DFT results

bare Mo(110) versus methylated amorphous SiO2 (a model of SiOCH), with 2.8 Si-CH3 and 1.4 OH per nm², initial uptake of bis(ethylcyclopentadienyl)ruthenium after the inhibitor pyridine (100 Pa; a full layer wherever it stays), precursor at 10 Pa by transition-state theory on optB88-vdW//r²SCAN+rVV10 (no better than guessing on published processes) (remark: r2SCAN+rVV10 missed its lab check on sticking probabilities; first steps on ideal surfaces, not a film's selectivity; one patch of a glass that a learned potential made; the slab may have a lower form; this approach missed its lab check on selectivity; uptake on Mo(110) may be too high; uptake on SiOCH may be too high) -> decadic logarithm of the uptake rate ratio r(Mo(110))/r(SiOCH) at 250 °C 0.5, decadic logarithm of the uptake rate ratio r(Mo(110))/r(SiOCH) at 350 °C -0.4